First-principles data

Hg2ZnTe3 [P-3m1] was studied in PET-OMat-S (machine-learned potential), where its atomic volume equals 27.6 Å³/atom.
Within DFT (PBEsol), Zr5Sn2C3 [R-3m] (on the lattice of Zr5Zn2C3) is found to have a near-Fermi-level density of states (DOS, window half-width ≈ 0.2 eV) of 0.272 states/eV per atom.